DFT results

Calculations on Sc<sub>Al</sub>–Si<sub>Al</sub> in 2H-AlN (charge 0, spin 1/2, about C1 symmetry, nucleus: N with 4 Al at 1.86 to 1.90 Å, 3.58 Å from the atom with the most spin) with DD-PBE0 on HSE06 geometries yield an isotropic ¹⁴N hyperfine coupling a of 36.0 MHz, an axial ¹⁴N hyperfine coupling b (A∥ = a + 2b) of 2.08 MHz, a quadrupole coupling eQVzz/h of ¹⁴N of -0.15 MHz and a net spin on the atom (in its Voronoi cell) of 0.061 electrons.